Calculated properties

r²SCAN run on Br at the Σ5 (310)[001] symmetric tilt grain boundary in fcc Cu, one solute atom per 0.81 nm² (remark: this method missed its lab check) finished: segregation energy at the preferred site with respect to the substitutional position in bulk Cu (negative = exothermic) = -1.24 eV